First-principles data

Formula	Symmetry	Case	Theory	Remark	Result
alpha-quartz silica	P3$_2$21	interstitial F atom (F$_{\mathrm{i}}$), charge 0, spin 1/2, about C1 symmetry, nucleus: O with 2 Si at 1.60 to 1.62 Å, 2.57 Å from the atom with the most spin	PBEsol on HSE06 geometries	-	¹⁷O Fermi contact term -9.81 MHz; anisotropic ¹⁷O hyperfine coupling constant b (A∥ = a + 2b) -9.54 MHz; ¹⁷O NQCC -4.82 MHz; net unpaired spin inside the atomic Voronoi polyhedron 0.056 electrons
pristine Cu(111)	-	trichloro(propyl)silane adsorbed, in-plane cell area 0.88 nm²	optB88-vdW//r²SCAN+rVV10	not checked against measurements	molecular adsorption energy (negative if bound) -0.75 eV
free pair of neutral beryllium and manganese atoms	-	most stable electronic state found within the spin-unrestricted approach	scalar-relativistic r²SCAN	-	S² expectation value at an internuclear distance of 1.4 Å 4.12; S² expectation value at an internuclear distance of 1.5 Å 4.26; S² expectation value at an internuclear distance of 1.6 Å 4.44; S² expectation value at an internuclear distance of 1.8 Å 9.00; S² expectation value at an internuclear distance of 2 Å 9.11; S² expectation value at an internuclear distance of 2.2 Å 9.20
tetragonal-phase HfO$_2$ with space group P42/nmc	-	film constrained in plane to the (011) net of the polar phase, biaxially strained by 0%, in its own energetically favored orientation	r²SCAN+rVV10	-	average Born effective charge of Hf 5.26 e; average Born effective charge of O -2.63 e
the gas-phase reaction Ti(NCO)(NMe2)3 → Ti(NMe2)3 + NCO	-	-	PBE0-D3(BJ)	-	d(Ti-N) to the leaving ligand in the reactant 1.958 Å; total Wiberg-Mayer bond order to the leaving ligand 0.65; reciprocal of the compliance constant of the bond that breaks 250 N/m; q$_{Bader}$(LG), reactant (LG = leaving group) -0.73 e; non-ZPE-corrected dissociation energy to fragments in their unrelaxed geometries 520 kJ/mol
amorphous In-Ga-Zn oxide (In:Ga:Zn = 2:3:1)	-	Ga atom (neighbours O at 1.78, 1.85 and 1.90 Å; H at 1.59 Å; nearest metal In at 3.08 Å; 1.59 Å from the defect) at an O vacancy holding one H (charge -1; as H on metal; the missing O was bonded to 2 In and 1 Ga; nearest metals Ga at 1.8 Å, In at 2.2 Å, In at 2.2 Å, Ga at 3.4 Å and In at 3.5 Å)	HSE06 on r²SCAN geometries	such values missed their lab check; a learned potential made the glass; it may ionize in a larger cell; metals trap two of the electrons, and in HSE06 such forms are almost never as stable as charge +1; includes a lasting rearrangement of the glass	⁷¹Ga quadrupole coupling C_Q (eQV_zz/h) -25.4 MHz; η (EFG) 0.55
amorphous InGaZnO$_4$ with a low mass density of 5.53 g cm⁻³	-	O atom (bonded to 1 In, 2 Ga and 1 Zn; 3.41 Å from the defect) at interstitial H (charge +1; as a hydroxyl; nearest metals Zn at 2.5 Å, In at 2.6 Å, Zn at 2.6 Å, Ga at 2.7 Å and Zn at 2.9 Å)	LAK on r²SCAN geometries	such values missed their lab check; a learned potential made the glass; the structure isn't a minimum in HSE06; includes a lasting rearrangement of the glass	C_Q(¹⁷O) 2.03 MHz
bare CoSi2(111), ending in a Si-Co-Si trilayer	-	N atom (in C6H18N3Si; bonded to 2 C and Si) of reacted SiH(NMe2)3 (split into C6H18N3Si (on Co and Si) and H (on Co)), coverage 0.91 per nm²	RPBE ΔSCF on r²SCAN+rVV10 geometries	its lab check passed, but had no case like this; other products may be lower; the hole is probably overscreened in this small cell	binding energy E$_b$ of the nitrogen 1s level with respect to the Fermi energy after calibration to one experimental line 398.98 eV
amorphous ternary oxide containing gallium and zinc in a mole ratio of 1 to 1	-	Ga atom (bonded to 4 O; 3.70 Å from the defect) at interstitial H (charge -1; as a hydroxyl; nearest metals Ga at 2.3 Å, Zn at 2.5 Å, Zn at 2.8 Å, Zn at 2.9 Å and Zn at 3.0 Å)	HSE06 on r²SCAN geometries	such values missed their lab check; a learned potential made the glass; metals trap two of the electrons, and in HSE06 such forms are almost never as stable as charge +1; includes a lasting rearrangement of the glass; the sign means little, as η is near 1	⁷¹Ga quadrupole coupling C_Q (eQV_zz/h) 20.9 MHz
Si (silicon)	-	interstitial Zn atom (Zn$_{\mathrm{i}}$), charge +1, spin 1/2, about Td symmetry, nucleus: Si with 4 Si at 2.35 to 2.36 Å, 9.73 Å from the atom with the most spin, mean of 12 alike	HSE06	probably depends on the cell's size	net unpaired spin inside the atomic Voronoi polyhedron 0.004 electrons; N$_p$↑ − N$_p$↓ in the atom's PAW sphere 0.001 electrons
MgO (magnesium oxide)	-	Ga incorporated on the Mg sublattice (Ga$_{\mathrm{Mg}}$), ground-state configuration in each charge state	r2SCAN	not checked against measurements	charge-state transition level (1+/1-) referenced to the VBM 4.91 eV; pressure derivative of the (+1/-1) level position above the valence-band maximum 46 meV/GPa; rate of change with pressure of E$_C$ − E$_T$ for the (+1/-1) level 15 meV/GPa
HfSiO$_4$ (hafnium silicate)	I4$_1$/amd	Si antisite on the Hf site (Si$_{\mathrm{Hf}}$), charge +2, spin 1, about C1 symmetry, nucleus: Si with 4 O at 1.57 to 1.67 Å, 3.29 Å from the atom with the most spin	HSE06	a lower, rearranged state exists; the isotropic part lacks core polarization	isotropic part of the ²⁹Si hyperfine tensor 14.2 MHz; axial component b of the ²⁹Si hyperfine tensor (A∥ = a + 2b) 0.40 MHz
amorphous Al$_2$O$_3$ surface with an OH density of 7.2 nm⁻²	-	(diethylamino)trimethylsilane adsorbed, in-plane cell area 1.11 nm²	r²SCAN+rVV10	one patch of a glass that a learned potential made; the slab has a lower form	shortest nitrogen–hydrogen distance, from the molecule to the surface 1.67 Å; percentage elongation of the most stretched Si-N bond of the adsorbate 3 %; Q$_{Bader}$(adsorbate) 0.07 e
Si$_2$CN$_4$ (silicon carbodiimide nitride)	Aea2	F incorporated on the N sublattice (F$_{\mathrm{N}}$), substitution at the 8b Wyckoff site, 1-fold coordinated by carbon, mean distance 1.21 Å, chemical potentials set to those of the pure elements	HSE06	not checked against measurements	E$_{form}$ (E$_F$ at midgap) -1.81 eV; favored charge state for the Fermi level at the gap center 0.00 e; formation energy at the VBM for charge state 0 -1.81 eV
gas-phase reaction ZnH(CF3) → Zn(CF3) + H	-	-	r²SCAN-D4//PBE0-D3(BJ)	-	bond dissociation energy at 298 K (as an enthalpy) 320.2 kJ/mol
amorphous ternary oxide containing indium and zinc in a mole ratio of 2 to 1	-	O atom (bonded to 4 In; 4.00 Å from the defect) at interstitial H (charge -1; as a hydroxyl; nearest metals In at 2.6 Å, Zn at 2.7 Å, In at 2.7 Å, In at 2.7 Å and Zn at 2.8 Å)	LAK on r²SCAN geometries	such values missed their lab check; a learned potential made the glass; it may ionize in a larger cell; metals trap two of the electrons, and in HSE06 such forms are almost never as stable as charge +1	C_Q(¹⁷O) -2.10 MHz
gaseous GeClBr2	-	name: dibromochlorogermyl radical	CCSD(T)//ωB97X-D3(BJ)	not checked against measurements	vertical ionization potential 9.18 eV; ionization energy (adiabatic) 8.17 eV; EA_vert 3.02 eV; adiabatic EA 3.86 eV; anion VDE 4.45 eV
AlN(10-10), with one OH on each top Al and one H on each top N, after adsorbing 2.2 HCl per nm²	-	removal of one surface atom as NH3(g), 0.93 nm² cell	HSE06//r²SCAN+rVV10	not checked against measurements; a rebuilt layer, which a real surface needn't reach; an upper bound; the starting surface has a lower form	lowest-energy removal cost among the sites examined, any ligands taken off the surface 1.90 eV
2H-WSe2	P63/mmc	O on Se's site next to a vacancy of W, 2H polytype, at the measured lattice, charge -2	r2SCAN	the ground state's spin is unsure	2-atom average of the W net atomic charge (Bader) at 2.4 Å from the defect center 1.46 e; atoms-in-molecules (AIM) charge of one selenium atom 2.6 Å from the defect's center -0.55 e; 2-atom average of the Se net atomic charge (Bader) at 2.8 Å from the defect center -0.53 e; atoms-in-molecules (AIM) charge of one selenium atom 3.3 Å from the defect's center -0.51 e; q$_{Bader}$(Se) at 3.4 Å from the defect centre (mean of 2 atoms, lower-valued of 2 distinct sets there) -0.58 e; Bader charge of one Se atom 3.4 Å from the defect center (higher value of the 2 types at that distance) -0.52 e
amorphous InGaZnO_x (In/Ga/Zn molar ratio 10/1/1)	-	O atom (bonded to 3 In and 1 Ga; 3.03 Å from the defect) at an O vacancy (charge 0; the missing O was bonded to 2 In and 1 Ga; nearest metals In at 1.7 Å, In at 1.8 Å, Ga at 2.2 Å, In at 3.6 Å and Zn at 3.8 Å)	r2SCAN	such values missed their lab check; a learned potential made the glass; it may ionize in a larger cell	C_Q(¹⁷O) -2.27 MHz; η (EFG) 0.42
aqueous [VOF(OH)2]	-	tetrahedral, singlet	ωB97M-V/SMD//B3LYP-D4 with no outer waters	-	V charge in Knizia's intrinsic atomic orbital scheme 1.56 e; q$_{IAO}$(F ligand) -0.51 e; mean IAO partial charge on the OH ligands -0.29 e; net charge on the oxo O atom from IAO population analysis -0.48 e; intrinsic atomic orbital (IAO) charge of the most positive hydrogen 0.437 e
CO-precovered Mo(110) (12.5 CO per nm²) with adsorbed H$_2$	-	slab cell with a surface area of 1.12 nm²	rev-vdW-DF2	this method missed its lab check on clean surfaces; it may split as it lands; it binds differently on the clean surface	change in adsorption energy relative to the clean surface (positive = weaker binding) 0.36 eV
bare TiSi$_2$ (C54) (001)	-	tricarbonyl(trimethylenemethane)ruthenium adsorbed on a full inhibitor layer of butanal (bound by butanal → C4H7O* + H*; 3.8 per nm²), less one molecule per cell,, in-plane cell area 1.57 nm²	optB88-vdW//r²SCAN+rVV10	not checked against measurements; the inhibitors move aside, over an unknown barrier; the slab has a lower form	molecular adsorption energy (negative if bound) -0.88 eV
gas-phase reaction Zr(NMe2)4(NH3) → Zr(NMe2)4 + NH3	-	-	ωB97M-V//PBE0-D3(BJ)	not checked against measurements	bond dissociation energy at 298 K (as an enthalpy) 44.1 kJ/mol; ΔG$_{rxn}$ at 298 K and 1 bar 2 kJ/mol; ΔG$_{rxn}$ at 500 K and 1 bar -27 kJ/mol; ΔG$_{rxn}$ at 700 K and 1 bar -55 kJ/mol